Computed values

At the LAK on r2SCAN geometries level, an In atom (neighbours O at 2.09, 2.11, 2.13 and 2.13 Å; nearest metal Ga at 3.39 Å; 2.12 Å from the defect) at an O vacancy (charge +1; the missing O was bonded to 3 In; nearest metals In at 2.1 Å, In at 2.1 Å, In at 2.1 Å, Ga at 3.5 Å and In at 3.8 Å) in amorphous In-Ga-Zn-O (In:Ga:Zn = 3:1:1) (remark: not checked against measurements; a learned potential made the glass; the isotropic part lacks core polarization; this form is never the stable one in HSE06) shows an isotropic hyperfine constant A_iso of ¹¹⁵In of 448 MHz, a smallest-magnitude principal value of the ¹¹⁵In hyperfine tensor of 421 MHz, an intermediate-magnitude principal value of the ¹¹⁵In hyperfine tensor of 426 MHz and a ¹¹⁵In hyperfine coupling tensor principal component (largest in magnitude) of 496 MHz.
At the r2SCAN ΔSCF on r2SCAN+rVV10 geometries level, an I atom (bonded to Si) of intact adsorbed SiH2I2 on Ir(111)-(2×2)-O (θ = 1/4, fcc sites) (adsorbed at a surface density of 0.98 × 10¹⁴ per cm²) (remark: its lab check passed, but had no case like this; at best metastable, as a reacted form is lower; a charge-transfer final state, so the main line may lie higher) shows an EB(I 3d5/2) (EF = 0, calibrated to one experimental line) of 618.35 eV.
At the r2SCAN+rVV10 level, the reaction SiH4 → SiH3* + H* (opening one of the surface's Si-Si bonds) on silicon (100) surface, 2×1 dimer reconstruction, with one hydrogen atom on each dimer atom (slab cell with a surface area of 1.18 nm²) (remark: not checked against measurements) shows a reaction energy from the separated reactants to the adsorbed products of -0.22 eV.
At the ωB97M-V//ωB97X-D3(BJ) level, fragmentation of the vapor-phase tetrahydrofuran complex BH3(C4H8O) on electron capture into H⁻ and BH2(C4H8O) (thf: tetrahydrofuran) (remark: not checked against measurements) shows a reaction threshold energy from thermochemistry at 0 K of 3.60 eV.